- Ba2CaMnV2F14 (C2/c): r2SCAN+U formation enthalpy -3.66 eV atom⁻¹
- U2ScBa3O9 (Cm): r2SCAN+U formation enthalpy -3.53 eV atom⁻¹